When hafnium trisulphide (P2$_1$/m) is calculated with r2SCAN+rVV10, the density ρ is 5.58 g/cm³, the decomposition energy (negative if stable) is -39 meV/atom and the E$_{coh}$ is 5.37 eV per atom. Experiment gives it a density of 5.7 g/cm³.